{"compound": "CrInScF6", "space_group": "No. 5", "system": "neutral fluorine-site vacancy (site 3 of 3), calculated in a cell of 27 atoms", "method": "optPBE-vdW", "net magnetic moment of the simulation cell (spin only) [μB]": 13, "largest local spin magnetic moment μ_spin [μB]": 3.985}